{"formula": "monoclinic In2GeSiO7", "sg": "Cm", "xc": "r2SCAN", "volume [Å³ per atom]": 12.5}